| Compound | Space group | Case | Functional | Result |
|---|---|---|---|---|
| Ag$_{24}$TaO$_4$(PO$_4$)$_7$ | No. 197 | - | r2SCANh | computed band gap 1.50 eV |
| Ba$_2$Rh$_2$Cu$_4$P$_5$ | No. 139 | - | r2SCAN meta-GGA | volume 18.2 Å³ per atom |
| HfTa3C4 | Pm-3m | (100) surface | r2SCAN meta-GGA | surface energy 1.71 J/m² |
| Ba$_5$CuAs$_3$ | No. 193 | - | vdW-DF-cx | computed band gap 0.42 eV |
| Zn2PtO4 | Cm | - | r2SCAN meta-GGA | volume 11.2 Å³ per atom |
| ScNi$_4$P$_3$ | No. 123 | - | r2SCAN meta-GGA | volume 12.4 Å³ per atom |
| RhCu$_3$H | No. 12 | - | r2SCAN meta-GGA | bulk modulus 177 GPa |
| Cd$_2$Sb$_2$O$_7$ | No. 227 | - | r2SCAN meta-GGA | energy of formation -1.55 eV per atom |